Simulation summary

With LAK with a full core hole on r²SCAN geometries, we obtain for an O atom (neighbours Ga at 1.84 Å (which has 4 O), In at 2.20 Å (6 O), In at 2.32 Å (6 O), In at 2.40 Å (5 O)) in In-Ga-Zn oxide (amorphous, 2:2:1 metal atomic ratio) (sample 3, generated by quenching, no defect introduced, smeared by 1 eV, energy axis anchored to the peak position measured for ZnO) (remark: not checked against measurements; a learned potential made the glass) an O K-edge XAS peak cross-section (1st of 3 peaks) of 1.07 Mb, a σ_peak (O K-edge, 2nd of 3 peaks) of 0.99 Mb and an O K-edge XAS peak height (absolute cross section, 3rd of 3 peaks) of 0.31 Mb.
Calculations on an O atom (neighbours Ga at 1.88 Å (which has 5 O), Zn at 1.93 Å (5 O), In at 2.13 Å (6 O)) in InGaZnO₄ with an amorphous structure (sample 7, generated by quenching, no defect introduced, smeared by 1 eV, energy axis anchored to the peak position measured for ZnO) with r²SCAN with half a core hole (remark: not checked against measurements; a learned potential made the glass) yield an O K-edge XAS peak cross-section (1st of 4 peaks) of 0.90 Mb, a σ_peak (O K-edge, 2nd of 4 peaks) of 0.84 Mb, an O K-edge XAS peak height (absolute cross section, 3rd of 4 peaks) of 0.83 Mb and a σ_abs at the 4th of 4 O K-edge maxima of 0.48 Mb.
With r²SCAN with half a core hole, we obtain for an O atom (neighbours In at 2.03 Å (which has 6 O), In at 2.06 Å (5 O), In at 2.11 Å (6 O)) in In₂O₃ with an amorphous structure (sample 3, generated by quenching, no defect introduced, smeared by 1 eV, energy axis anchored to the peak position measured for ZnO) (remark: not checked against measurements; a learned potential made the glass) an O K-edge XAS peak cross-section (1st of 4 peaks) of 0.87 Mb, a σ_peak (O K-edge, 2nd of 4 peaks) of 0.83 Mb, an O K-edge XAS peak height (absolute cross section, 3rd of 4 peaks) of 0.91 Mb and a σ_abs at the 4th of 4 O K-edge maxima of 0.77 Mb.
With r²SCAN with half a core hole, we obtain for an O atom (neighbours In at 2.08 Å (which has 6 O), In at 2.08 Å (5 O), In at 2.21 Å (6 O)) in In-Ga-Zn oxide (amorphous, 3:1:2 metal atomic ratio) (defect-free cell from quench 3, reconstructed into a lower-energy geometry, 1 eV spectral smearing, energy scale anchored to the experimental peak of ZnO) (remark: not checked against measurements; a learned potential made the glass) an O K-edge XAS peak cross-section (1st of 4 peaks) of 0.91 Mb, a σ_peak (O K-edge, 2nd of 4 peaks) of 0.80 Mb, an O K-edge XAS peak height (absolute cross section, 3rd of 4 peaks) of 0.78 Mb and a σ_abs at the 4th of 4 O K-edge maxima of 0.79 Mb.
With r²SCAN with a full core hole, we obtain for an O atom (neighbours Zn at 2.02 Å (which has 4 O), In at 2.06 Å (6 O), Zn at 2.07 Å (4 O), In at 2.14 Å (5 O)) in In-Ga-Zn oxide (amorphous, 4:2:3 metal atomic ratio) (defect-free cell from quench 3, reconstructed into a lower-energy geometry, 1 eV spectral smearing, energy scale anchored to the experimental peak of ZnO) (remark: not checked against measurements; a learned potential made the glass) an O K-edge XAS peak cross-section (1st of 4 peaks) of 0.67 Mb, a σ_peak (O K-edge, 2nd of 4 peaks) of 0.81 Mb, an O K-edge XAS peak height (absolute cross section, 3rd of 4 peaks) of 0.82 Mb and a σ_abs at the 4th of 4 O K-edge maxima of 0.41 Mb.
With LAK with a full core hole on r²SCAN geometries, we obtain for an O atom (neighbours Ga at 1.84 Å (which has 5 O), In at 2.08 Å (6 O), In at 2.14 Å (6 O)) in amorphous In-Ga-Zn oxide (In:Ga:Zn = 3:1:1) (defect-free, quenched sample 1, 1 eV broadening, energy scale calibrated to ZnO's measured peak) (remark: not checked against measurements; a learned potential made the glass) an O K-edge XAS peak cross-section (1st of 2 peaks) of 0.79 Mb and a σ_peak (O K-edge, 2nd of 2 peaks) of 0.93 Mb.
Calculations on an O atom (neighbours Ga at 1.85 Å (which has 4 O), Ga at 1.93 Å (4 O), Ga at 2.05 Å (5 O)) in In-Ga-Zn oxide (amorphous, 1:3:2 metal atomic ratio) (sample 2, generated by quenching, no defect introduced, smeared by 1 eV, energy axis anchored to the peak position measured for ZnO) with LAK with a full core hole on r²SCAN geometries (remark: not checked against measurements; a learned potential made the glass) yield an O K-edge XAS peak cross-section (1st of 2 peaks) of 1.36 Mb and a σ_peak (O K-edge, 2nd of 2 peaks) of 1.00 Mb.
With LAK with a full core hole on r²SCAN geometries, we obtain for an O atom (neighbours Ga at 1.87 Å (which has 5 O), In at 2.09 Å (4 O), In at 2.19 Å (5 O); 1.52 Å from the defect) at an O vacancy (charge +2; the missing O was bonded to 2 In, 1 Ga and 1 Zn; nearest metals In at 2.1 Å, Zn at 2.4 Å, Ga at 2.4 Å, In at 2.7 Å and In at 3.5 Å) in In-Ga-Zn oxide (amorphous, 2:1:1 metal atomic ratio) (spectrum broadened by 1 eV, photon energies calibrated using the experimental ZnO peak) (remark: not checked against measurements; a learned potential made the glass; the structure isn't a minimum in HSE06) an O K-edge XAS peak cross-section (1st of 4 peaks) of 1.07 Mb, a σ_peak (O K-edge, 2nd of 4 peaks) of 0.60 Mb, an O K-edge XAS peak height (absolute cross section, 3rd of 4 peaks) of 0.62 Mb and a σ_abs at the 4th of 4 O K-edge maxima of 0.48 Mb.
With LAK with a full core hole on r²SCAN geometries, we obtain for an O atom (neighbours Zn at 1.98 Å (which has 4 O), Zn at 1.98 Å (4 O), Zn at 2.04 Å (5 O), In at 2.27 Å (6 O)) in In-Ga-Zn oxide (amorphous, 1:1:4 metal atomic ratio) (sample 4, generated by quenching, no defect introduced, smeared by 1 eV, energy axis anchored to the peak position measured for ZnO) (remark: not checked against measurements; a learned potential made the glass) an O K-edge XAS peak cross-section (1st of 3 peaks) of 1.03 Mb, a σ_peak (O K-edge, 2nd of 3 peaks) of 0.85 Mb and an O K-edge XAS peak height (absolute cross section, 3rd of 3 peaks) of 0.53 Mb.
With r²SCAN with half a core hole, we obtain for an O atom (neighbours Ga at 1.83 Å (which has 4 O), In at 2.11 Å (5 O), In at 2.19 Å (6 O)) in amorphous In-Ga oxide (In:Ga = 3:1) (defect-free, quenched sample 1, 1 eV broadening, energy scale calibrated to ZnO's measured peak) (remark: not checked against measurements; a learned potential made the glass) an O K-edge XAS peak cross-section (1st of 3 peaks) of 1.27 Mb, a σ_peak (O K-edge, 2nd of 3 peaks) of 0.96 Mb and an O K-edge XAS peak height (absolute cross section, 3rd of 3 peaks) of 0.93 Mb.
Calculations on the mean spectrum of 8 random O atoms in In-Ga-Zn oxide (amorphous, 2:1:2 metal atomic ratio) (sample 2, generated by quenching, no defect introduced, smeared by 1 eV, energy axis anchored to the peak position measured for ZnO) with r²SCAN with a full core hole (remark: not checked against measurements; a learned potential made the glass) yield an O K-edge XAS peak cross-section (1st of 2 peaks) of 0.93 Mb and a σ_peak (O K-edge, 2nd of 2 peaks) of 0.82 Mb.
With r²SCAN with a full core hole, we obtain for an O atom (neighbours Zn at 1.89 Å (which has 4 O), Zn at 1.93 Å (4 O), Zn at 1.95 Å (4 O), Zn at 1.96 Å (4 O)) in a-In-Zn-O (cation ratio In:Zn = 1:3) (sample 4, generated by quenching, no defect introduced, smeared by 1 eV, energy axis anchored to the peak position measured for ZnO) (remark: not checked against measurements; a learned potential made the glass) an O K-edge XAS peak cross-section (1st of 3 peaks) of 1.01 Mb, a σ_peak (O K-edge, 2nd of 3 peaks) of 0.94 Mb and an O K-edge XAS peak height (absolute cross section, 3rd of 3 peaks) of 0.47 Mb.